First-principles data

Within transition-state theory on rev-vdW-DF2//r2SCAN+rVV10, tetrakis(dimethylamido)hafnium adsorbed on a full inhibitor layer of butylphosphonic acid (bound by BuPO3H2 + OH* → PC4H10O3* + H2O; 0.7 per nm²) on methylated amorphous SiO2 (a model of SiOCH), with 2.8 Si-CH3 and 1.4 OH per nm² (1.45 nm² cell) (remark: not checked against measurements; one patch of a glass that a learned potential made; the slab may have a lower form; with estimated vibrations) is found to have a log10 of the rate constant of molecular desorption in s⁻¹ (150 °C) of 12.2.